Compound	System	Method	Remark	Energy relative to Cl on the surface [eV]
chlorine interstitial in the subsurface region of TaSi2(10-12) (Si-terminated)	most stable subsurface site at depths of 2.15 to 4.3 Å, 1.0 Cl per nm²	rev-vdW-DF2	this method missed its lab check on pure metals; metastable, as a structure with a displaced host atom lies over 1 eV lower; reference state: a host atom moved far off its site	8.07